DFT results

When MgZr2Pt (#99) is calculated with GGA-PBEsol, the density of states within about 0.4 eV of the Fermi level is 0.574 states/eV per atom.

When TiSnPt2Se8 (#8) is calculated with optB88-vdW, the computed smallest direct gap is 0.582 eV.

When ordered Zn0.25Cd0.75Se (#38) is calculated with WC (remark: doubtful: it includes the strain energy of another functional's geometry), the energy of mixing from ZnSe and CdSe in the P42/mnm structure is 11.90 meV/atom.

When In5SnSe6 (#2) (short dopant–dopant distance) is calculated with r²SCAN, the shortest distance between the two Sn atoms is 3.713 Å.